[HSE06 (partly with r2SCAN force constants) + T-matrix and Boltzmann transport] cubic diamond (C), substitutional Bi atom, q = +1, defect density 1×10²⁰ cm⁻³, without phonon-carrier scattering (remark: the same calculation in r2SCAN missed its lab check on dopants that give free carriers; from a small supercell, whose images affect the defect strongly): mean phonon-defect scattering rate from the mass change alone (4 THz) = 39 ns⁻¹, mean phonon-defect scattering rate from the mass change alone (6 THz) = 1600 ns⁻¹, mean phonon-defect scattering rate from the mass change alone (8 THz) = 200 ns⁻¹, mean phonon-defect scattering rate from the mass change alone (12 THz) = 73 ns⁻¹, mean phonon-defect scattering rate from the mass change alone (16 THz) = 54 ns⁻¹, mean phonon-defect scattering rate from the mass change alone (24 THz) = 75 ns⁻¹
[DFT-PBEsol] monoclinic HfO₂, space group P21/c, with Si on 3.12% and Ti on 3.12% of cation sites, σ = 0, single SQS configuration, Hf₃₀SiTiO₆₄: mean static permittivity (at fixed strain) = 19.0, lowest principal static permittivity (at fixed strain) = 15.9, middle principal static permittivity (at fixed strain) = 19.2, highest principal static permittivity (at fixed strain) = 21.9